DFT results

Formula; Space group; Functional; Result; measured
Re3BeAlSi4; Cm; r2SCAN; theoretical band gap 0.20 eV; -
CaSiF6; R-3; HSE06; theoretical least direct gap 10.52 eV; -
YTeCl; Pmmn; r2SCAN+rVV10; magnetic moment 0.00 μB/atom; -
matlockite (PbClF); P4/nmm; rev-vdW-DF2; "density 7.09 g/cm³; energy above competing phases -39 meV/atom"; density = 7.05 g/cm³ (matlockite)